Computed values

Q: What does DFT-r2SCAN give for YHf2N3 (P-3m1)?
A: The magnetic moment per atom is 0.0 μB per atom.

Task: estimate the r2SCAN0 result for MgGaF$_5$ (P1, No. 1).
Answer: magnetic moment per atom 0.0 μB per atom

Q: What does r2SCAN+rVV10 give for RbSbBrF$_3$ (P$\bar{1}$, No. 2)?
A: The magnetic moment per atom is 0.0 μB per atom.

Q: What does DFT-HSE06 give for Sr$_2$CuO$_2$Br (R$\bar{3}$m, No. 166)?
A: The magnetic moment per atom is 0.0 μB per atom.

Task: estimate the DFT-PBEsol result for Mg$_2$TiIn$_4$ (Cmmm, No. 65).
Answer: magnetic moment per atom 0.0 μB per atom

Task: estimate the DFT-r2SCAN result for Cu$_3$Zn$_4$Ga (P$\bar{6}$m2, No. 187).
Answer: magnetic moment per atom 0.0 μB per atom

Task: estimate the DFT-r2SCAN result for HfB12 (Fm-3m).
Answer: magnetic moment per atom 0.0 μB per atom

Q: What does DFT-r2SCAN give for GaGe2Sb (I-42d)?
A: The magnetic moment per atom is 0.0 μB per atom.

Task: estimate the DFT-r2SCAN result for Ca$_2$VO$_3$ (Immm, No. 71).
Answer: magnetic moment per atom 0.0 μB per atom

Task: estimate the DFT-r2SCAN result for Mg$_4$CoCu$_3$ (Pmm2, No. 25).
Answer: magnetic moment per atom 0.2 μB per atom

Task: estimate the r2SCAN+rVV10 result for SmGaO3 (Pnma) (remark: 4f moments left out).
Answer: magnetic moment per atom 0.0 μB per atom

Task: estimate the r2SCAN+rVV10 result for Mg3Se2S (Cc).
Answer: magnetic moment per atom 0.0 μB per atom